{"compound": "AuSn(10-11) (P63/mmc)/PtS2(0001) (P-3m1) contact", "method": "r²SCAN+rVV10 with HSE06 band edges", "remark": "this method failed a lab check: a barrier's change between two metals on one substrate", "electron barrier height [eV]": 0.42, "hole barrier height [eV]": 0.78}
{"compound": "Ga on AlP(001)", "method": "r²SCAN with HSE06 band edges", "remark": "this method failed a lab check: a barrier's change between two contacts on one III–V crystal; this method failed a lab check: a barrier's change between two nitrides or other such compounds on Si or Ge", "electron barrier height [eV]": 0.84, "hole barrier height [eV]": 1.42}